Computed values

When Hf2VC3 [P2/m] is calculated with PBE, the energy of formation is -0.72 eV per atom.
We ran r2SCAN on a substitutional As impurity at the Se site (As$_\text{Se}$) (site 3 of 6) in Pt4 S1 Se6 Te1 [P3m1, No. 156] (1 out of 24) (remark: doubtful: it includes the strain energy of another functional's geometry) and found that its substitution energy is 0.13 eV.
We ran LDA on the (100) surface of ordered Ge$_{0.5}$Si$_{0.5}$O$_2$ [Pmn2$_1$, No. 31] (t$_{film}$ = 8.3 Å) and found that its mean distance to the nearest neighbour is 1.739 Å, its distance between the film's outermost nuclei is 7.472 Å and its shortest distance between two atoms is 1.645 Å.
We ran r2SCAN on the (100) surface of Pd1 Pt1 Si1 [I$\bar{4}$m2, No. 119] (t$_{film}$ = 12.1 Å) (remark: doubtful) and found that its density of states within about 0.2 eV of the Fermi level is 0.294 states/eV per atom.
When the (11-20) surface of Cd2ZnTe3 [P3m1] (6.9 Å film) is calculated with HSE06@PBE, the calculated band gap is 2.20 eV.
When the (001) surface of Al1 Br4 Cs1 [Pnma, No. 62] (t$_{film}$ = 5.1 Å) is calculated with HSE06@PBE, the electron affinity is 1.99 eV.
When neutral antisite N on the C sublattice (N$_\text{C}$) in C1 N1 Ti2 [R$\bar{3}$m, No. 166] (biaxial ε$_∥$ = +1.5% in (0001) ({111} in cubic indices), 28 atoms/cell, μ$_i$ from the pure elements) is calculated with PET-OMat-S (machine-learned potential), the defect formation energy is -1.75 eV.
We ran LDA on a substitutional P impurity at the Te site (P$_\text{Te}$) (site 2 of 3) in tsumoite (BiTe) (1 out of 18) (remark: doubtful) and found that its net spin moment of the cell is 0.235 μB and its largest spin moment on one atom is 0.025 μB.
We ran WC on ordered Sc$_{0.5}$In$_{0.5}$N [R$\bar{3}$m, No. 166] (biaxially strained by +1.6% in the (0001) plane ({111} in cubic notation)) and found that its calculated widest gap near the Fermi level is 1.881 eV and its calculated gap between filled and empty levels is 1.881 eV.
When a sheet of Bi6Te6SeS2 is calculated with PET-MAD-S 1.6 (machine-learned potential) (remark: doubtful: the cell and its end members may not have kept one structure), the energy of mixing from Bi2Te2Se and Bi2Te2S as such sheets is 1.964 meV/atom.
When neutral antisite Ce on the Ba sublattice (Ce$_\text{Ba}$) in As1 Ba1 Ce1 Na1 O6 [F$\bar{4}$3m, No. 216] (relative to the pure elements, supercell of 40 atoms) is calculated with PBEsol, the defect formation energy is -0.18 eV.
We ran PBE on the (110) surface of Co1 Ni1 Pt2 [Pmmm, No. 47] (t$_{film}$ = 4.4 Å) and found that its work function is 5.28 eV.
We ran r²SCAN+rVV10 on the (001) surface of rock-salt MgS [Fm-3m] (7.8 Å film) and found that its electron affinity is 2.49 eV.
We ran SevenNet-l3i5 (machine-learned potential) on a neutral interstitial C atom (C$_\text{i}$) in hexagonal close-packed Ru (relative to the pure elements, supercell of 36 atoms) and found that its defect formation energy is 1.51 eV.
We ran PBEsol on the (100) surface of Bi2 In5 P3 [I$\bar{4}$m2, No. 119] (t$_{film}$ = 4.4 Å) and found that its ionization potential is 4.36 eV.
We ran HSE06 on Cl3 Ni1 Rb1 [P6$_3$/mmc, No. 194] and found that its calculated widest gap near the Fermi level is 3.995 eV, its calculated gap between filled and empty levels is 3.995 eV and its largest spin moment on one atom is 1.626 μB. Experiment gives it an ordered moment of 1.6 μB (for Ni, extrapolated to 0 K).